hydroxylated monoclinic ZrO2(-111), with 4.5 bridging OH per nm², reaction [C4H10O3P]H* + MoO2Cl2 → [C4H10O3P]MoOCl2(OH)* at a full inhibitor layer of butylphosphonic acid (bound by BuPO3H2 + OH* → PC4H10O3* + H2O; 4.5 per nm²), less one molecule per cell,, 1.33 nm² cell
functional: HSE06-D3(BJ)//r²SCAN+rVV10
remark: not checked against measurements; an unconfirmed saddle; the reference layer relaxed to a lower form
transition-state energy relative to the separated reactants: 0.70 eV
activation barrier from the adsorbed state: 1.72 eV

amorphous InGaZnO₄ surface with OH at an areal density of 6.9 nm⁻², C atom (bonded to H, 2 C and Mg; C-C 1.42 Å, C-Mg 2.34 Å; one of 5 alike) of intact adsorbed MgCp2, areal coverage of 0.86 per square nanometer
functional: PBEsol ΔSCF on r²SCAN+rVV10 geometries
remark: not checked against measurements; one small patch, and a learned potential made the glass; the surface is metastable, as it has a lower form; partly dissociated, with a bond stretched by over 18%; a bond of the surface opens
ΔEB(C 1s) relative to C bound to H, 2 C and Mg in the free Mg(C5H5)2 molecule: -1.48 eV

Sr₂TiO₄ in the Ruddlesden-Popper structure with 1 substitutional Zr on the Ti sublattice per 4-formula-unit cell, unstressed P4/m phase, ideal Ruddlesden-Popper setting with a ≤ b
functional: PBEsol on r²SCAN+rVV10 geometries
remark: this method missed its lab check
optical dielectric constant ε_opt (E ∥ a): 4.88
ε∞ (E ∥ b): 4.88
ε^∞_cc: 4.68

a-Al₂O₃ on a-InGaZn₄O₇, Al atom (bonded to 4 O at 1.70 to 1.89 Å; 0.7 Å into the amorphous InGaZn4O7 from the interface) in a stack
functional: HSE06 ΔSCF
remark: atoms' shifts narrowly missed their lab check; one small model of the interface; the frozen core made Al's shifts 12% off in test molecules; includes this model's interface dipole
Al 2p BE shift (reference: mean peak position inside the amorphous Al₂O₃ film): -0.17 eV

amorphous In-Zn mixed oxide with a molar In-to-Zn ratio of 1:1, O atom (neighbours In at 1.97 Å (which has 5 O), In at 2.08 Å (6 O), In at 2.12 Å (6 O); 3.8 Å from the defect) at an O vacancy (charge +2; the missing O was bonded to 3 In and 1 Zn; nearest metals In at 2.1 Å, Zn at 2.5 Å, In at 2.6 Å, In at 2.6 Å and In at 3.5 Å)
functional: r²SCAN
remark: such values missed their lab check; a learned potential made the glass; includes a lasting rearrangement of the glass
oxygen-17 quadrupolar coupling C_Q: 6.47 MHz
asymmetry parameter of the nuclear quadrupole interaction: 0.42

cyclo[CH₂CH₂CHCHCH] ring on Ni-terminated Ni₂Si(100), δ phase, axes ordered b < a < c
functional: rev-vdW-DF2
minimum adsorbate–surface C–Ni distance: 2.05 Å
longest carbon-carbon bond length in the adsorbate: 1.55 Å

Cl-covered Al(110) at a coverage of 13.3 Cl atoms/nm², starting from the clean surface, removal of one surface atom as AlCl3(g), simulation cell with a 0.90 nm² cross-section parallel to the surface
functional: rev-vdW-DF2//r²SCAN+rVV10
remark: not checked against measurements; a rebuilt layer, which a real surface needn't reach; an upper bound
energy of removal at the most favourable site found, using surface ligands where any are needed: 0.84 eV

o-HfO₂ (space group Pca2₁), hafnium–oxygen divacancy (v(Hf)–v(O)), charge -3, spin 1/2, on the O site with 3 Hf at a mean 2.10 Å, about C1 symmetry, nucleus: O with 4 Hf at 2.11 to 2.30 Å, 2.22 Å from the atom with the most spin
functional: PBEsol on HSE06 geometries
remark: the electron may be partly the host's own
Fermi contact hyperfine coupling a_iso of ¹⁷O: -18.4 MHz
anisotropic ¹⁷O hyperfine coupling constant b (A∥ = a + 2b): -4.98 MHz
¹⁷O nuclear quadrupole coupling e²Qq/h: -1.18 MHz
Voronoi spin population of the atom: 0.080 electrons

amorphous In-Ga-Zn-O (In:Ga:Zn = 3:1:2), O atom (neighbours Ga at 1.82 Å (which has 4 O), In at 2.11 Å (5 O), Zn at 2.18 Å (4 O), In at 2.22 Å (6 O); 1.58 Å from the defect) at an O vacancy (charge +2; the missing O was bonded to 1 In, 2 Ga and 1 Zn; nearest metals Zn at 2.0 Å, In at 2.1 Å, Ga at 2.2 Å, Ga at 2.3 Å and In at 3.7 Å)
functional: r²SCAN ΔSCF
remark: not checked against measurements; a learned potential made the glass; includes a lasting rearrangement of the glass; without the cell's charged background, about 0.2 eV higher per unit of positive charge
O 1s chemical shift in binding energy, referenced to the average of all O sites in the defect-free film: 0.68 eV

alpha-quartz SiO2 (space group P3221), Al on Si's site next to C on Si's site, charge +1, spin 1, about C1 symmetry, nucleus: Si with 4 O at 1.59 to 1.68 Å, 4.41 Å from the atom with the most spin
functional: r²SCAN on HSE06 geometries
remark: the isotropic part lacks core polarization
isotropic hyperfine constant a(²⁹Si): 12.5 MHz
anisotropic part b of the silicon-29 hyperfine interaction (where A∥ = a + 2b): 0.26 MHz

electron-impact ion-pair formation from gas-phase GeH₃Cl giving GeH₃⁺ and Cl⁻
functional: PBE0-D3(BJ)//ωB97X-D3(BJ)
remark: not checked against measurements
0 K thermochemical limit for the reaction: 8.56 eV

bare TiN(100), reaction Ru(dmbd)(CO)3 → Ru(CO)3* + dmbd* (Ru(dmbd)(CO)3 = tricarbonyl(2,3-dimethylbutadiene)ruthenium) at a full inhibitor layer of trimethoxy(propyl)silane (bound by Si(nPr)(OMe)3 → SiC5H13O2* + CH3O*; 1.7 per nm²), less one molecule per cell,, 1.78 nm² cell, gas at 10 Pa
functional: transition-state theory on rev-vdW-DF2//r²SCAN+rVV10
remark: not checked against measurements; a by-product's leaving isn't counted; an unconfirmed saddle; its electronic state is in doubt; with estimated vibrations
log10 of net reaction events per site per second at 150 °C, disregarding competing reactions: -2.3
log10 of net reaction events per site per second at 250 °C, disregarding competing reactions: -2.5
log10 of net reaction events per site per second at 350 °C, disregarding competing reactions: -2.7

β-Si3N4 (space group P63/m), B on Si's site, charge 0, Cs symmetry, atom: the defect's B, with 4 N as neighbours
functional: r²SCAN
Einstein wavenumber ν̃_E in the stiffest direction with the remaining atoms held fixed: 759 cm-1
single-atom vibrational frequency along the axis of intermediate stiffness with all other atoms frozen: 747 cm-1
Einstein wavenumber along the softest principal axis (all other atoms fixed): 501 cm-1

CoH(PF₃)₂* on Co(0001)
functional: rev-vdW-DF2
remark: this method missed its lab check; some starts fell apart, so it may be short-lived
formation energy referenced to solid Co and gas-phase HF, PH₃ and H₂: -4.74 eV

initially bare bixbyite-type In₂O₃(111) after O → 2 F exchange at 1.7 O sites per nm², reaction O(surface) + F2(g) → 2 F(surface) + 1/2 O2(g), simulation cell with a 1.78 nm² cross-section parallel to the surface
functional: RPBE//r²SCAN+rVV10
remark: not checked against measurements
mean energy change of the reaction on going from zero to this coverage: -4.73 eV

the reaction SiI2N(C(CH3)(NCH3))(CH3)* → SiIN(C(CH3)(NCH3))(CH3)* + I* on Ni/Si-terminated NiSi(111)
functional: optB88-vdW//rev-vdW-DF2
remark: the same calculation in rev-vdW-DF2 missed its lab check
ETS − EIS, with the adsorbed reactant as initial state: 0.16 eV

CH₃CH(CH₂)CH₃-covered Al-terminated Al₃Ta(110), 1.4 nm² of surface per periodic cell
functional: r²SCAN+rVV10//rev-vdW-DF2
remark: not checked against measurements
E_form per adsorbate (mean, 5.0 nm⁻², reference states CH₄(g), H₂(g)): 2.75 eV
E_form per adsorbate (mean, 5.7 nm⁻², reference states CH₄(g), H₂(g)): 3.13 eV

D023-ZrGa₃ (space group I4/mmm), r2SCAN-optimized geometry
functional: r²SCAN+SOC + Boltzmann transport with a constant mean free path
remark: not checked against measurements
transverse orbital magnetoresistance Δρ/ρ at Bλ = 100 T nm (averaged over three axes): 1.2 %
transverse orbital magnetoresistance Δρ/ρ at Bλ = 1000 T nm (averaged over three axes): 40 %
longitudinal orbital magnetoresistance Δρ/ρ at Bℓ = 100 T nm, averaged over three axes: 0.77 %
longitudinal orbital magnetoresistance Δρ/ρ at Bℓ = 1000 T nm, averaged over three axes: 22 %

ZrAl₃ (space group I4/mmm), (101) surface plane, outer planes as cut: Al/Al/Al/Zr at depths of 0.0/0.5/1.0/1.5 Å, axes: 4.0 × 4.0 × 17.3 Å
functional: rev-vdW-DF2
remark: not checked against measurements
WF: 4.69 eV
experiment: ZrAl3 (phase not stated): work function = 3.31 eV (1400 K, approximate)

amorphous AlF3, ligand transfer F* + SiCl4 → Cl* + SiFCl3, which hands Cl to a top Al atom (originally bonded to 5 F), 1.39 nm² cell
functional: RPBE//r²SCAN+rVV10
remark: r2SCAN+rVV10 missed its lab check on barriers; a higher saddle may lie on the way; one site of one small amorphous model; the barrier may be largely the molecule's release from another site
activation energy from the adsorbed state: 0.96 eV
transition-state energy relative to the separated reactants: 1.14 eV
activation energy of the reverse reaction, measured from the adsorbed products: 1.03 eV
largest cumulative energy rise from any state to a later one on the reaction and desorption pathway: 1.14 eV

BN (space group F-43m), As on N's site, neutral, 1e20 defects/cm³
functional: PBEsol (partly with r²SCAN force constants) + T-matrix and Boltzmann transport
remark: the same calculation in r2SCAN missed its lab check
average inverse phonon lifetime due to defects at 3 THz: 0.73 ns⁻¹
average inverse phonon lifetime due to defects at 4 THz: 2.9 ns⁻¹
average inverse phonon lifetime due to defects at 6 THz: 37 ns⁻¹
average inverse phonon lifetime due to defects at 8 THz: 470 ns⁻¹
average inverse phonon lifetime due to defects at 12 THz: 99 ns⁻¹
average inverse phonon lifetime due to defects at 16 THz: 110 ns⁻¹

reaction Mo((CH3)3CN)2(N(CH3)2)2(g) + 3 H2(g) → Mo(s) + 4 HCN(g) + 8 CH4(g)
functional: rev-vdW-DF2
remark: this method missed its lab check, putting depositions too far uphill
electronic contribution to the reaction energy: 2.32 eV
Gibbs free energy of reaction at 200 °C and 1 bar partial pressure of each gas: -3.88 eV
Gibbs free energy of reaction at 300 °C and 1 bar partial pressure of each gas: -5.09 eV
Gibbs free energy of reaction at 400 °C and 1 bar partial pressure of each gas: -6.29 eV

N-doped amorphous In-Zn-O (one N_O, In:Zn = 1:3), site: O, original neighbors: In 2.08 Å, In 2.11 Å, Zn 2.15 Å, In 2.35 Å, Fermi level: CBM, reference states: ½N₂ and ½O₂
functional: DD-PBE0
remark: a learned potential made the glass; not checked against measurements, and a related check on crystals missed; one site in one model
defect formation energy E^f[X^q] for q = +1: 4.22 eV
defect formation energy E^f[X^q] for q = -1: 3.75 eV

Si(001) with an overlayer of SiO₂ (model 2), Si dangling bond (backed by three Si, a model of the Pb1 centre) (charge 0; spin moment 1 μB; 1.1 Å into the Si from the interface; nearest its centre are Si at 0.0 Å, Si at 2.3 Å and Si at 2.3 Å) in a stack
functional: PBEsol on HSE06 geometries
remark: atoms' shifts narrowly missed their lab check; one small model of the interface
mean initial-state O 1s core-level shift (CLS) in binding energy due to the defect for 3 atoms at 3.4 Å from its centre: -0.02 eV
defect-induced Si 2p BE shift in the initial-state approximation (one atom, 3.5 Å from the defect center): 0.08 eV
defect-induced Si 2p BE shift in the initial-state approximation (one atom, 3.6 Å from the defect center): 0.02 eV
defect-induced O 1s BE shift in the initial-state approximation (one atom, 3.7 Å from the defect center): 0.00 eV
defect-induced Si 2p BE shift in the initial-state approximation (one atom, 3.8 Å from the defect center): -0.02 eV
mean initial-state Si 2p core-level shift (CLS) in binding energy due to the defect for 4 atoms at 4.0 Å from its centre: 0.01 eV

O at the coincidence interface of Rh(111) with two sheets of graphene, one solute atom per 0.81 nm², matched at 13:16 surface cells, rotated by 13.9°, graphene strained by -1.6% and -1.6%
functional: rev-vdW-DF2
remark: the same calculation in r2SCAN missed its lab check; an idealized interface, with no sites tried inside the graphene
Rice-Wang strengthening potency per solute atom for solute remaining on graphene after fracture (negative for an embrittler): 2.82 eV

a single Mo adatom on Os(0001)
functional: r²SCAN+rVV10
remark: this method missed its lab check on barriers
Ea for hopping along the fast-diffusion direction: 0.617 eV

Al-terminated Cmmm Al2Ti(001) with a flat, clean surface, primitive surface cell, with the a axis shorter than b
functional: LAK + Boltzmann transport
remark: the same calculation in r2SCAN missed its lab check on pure metals
drift-momentum loss fraction 1 − p on electron scattering (specular = 0): 0.109
excess resistivity × film thickness per surface, thick-film limit, mean over current directions: 2.96 μΩ cm nm
Δρ·d per surface, thick-film limit, I ∥ [100]: 2.52 μΩ cm nm
Δρ·d per surface, thick-film limit, I ∥ [010]: 3.40 μΩ cm nm
diffuse scattering fraction 1 - p before relaxation (0 for specular scattering): 0.097
resistivity size-effect coefficient per surface, Δρ × t, thick-film limit, diffuse limit (p = 0): 27.05 μΩ cm nm

(101̄0) surface of GaN with one OH bonded to each outermost gallium atom and one H to each outermost nitrogen atom, etch step *Ga + *OH + HCl(g) → *Ga-Cl + H2O(g) (HCl turning OH into H2O), computational cell spanning 0.99 nm² in the surface plane
functional: r²SCAN+rVV10
remark: the saddle covers only a later part of the step; so low a frequency is only rough
TS imaginary frequency (lower bound): 89 cm-1

gaseous InMe(NHtBu)⁻, singlet, anion of: (tert-butylamido)(methyl)indium
functional: ωB97X-D3(BJ)
zero-point vibrational energy: 4.629 eV

the gas-phase dissociation RhCp(C2Me2)⁻ → Rh(C2Me2)⁻ + Cp, C2Me2: 2-butyne
functional: ωB97M-V//ωB97X-D3(BJ)
remark: not checked against measurements
D(0 K): 4.07 eV

Y-Ta co-doped m-Hf₀.₅Zr₀.₅O₂ (P21/c), 6.25 cat% Y and 6.25 cat% Ta, fully relaxed, single Hf₁₄Zr₁₄Y₂Ta₂O₆₄ SQS
functional: HSE06 on r²SCAN+rVV10 geometries
remark: not checked against measurements
offset of the highest occupied level from that of the polar Pca2_1 phase, aligned at the anions: 0.01 eV
CBM position referenced to the CBM of the polar Pca21 phase, using anion alignment: -0.17 eV

4H-SiC (P63mc) with Sn on 0.781% of the C sites (3.8×10²⁰ cm⁻³), periodic array of neutral dopants, site beside 4 Si (hexagonal), at the undoped r2SCAN lattice, site symmetry 3m, no spin-orbit coupling
functional: TASK on r²SCAN geometries
remark: not checked against measurements; another form is close in energy, and other methods may prefer it
number of free carriers each dopant contributes to the host bands: 0.00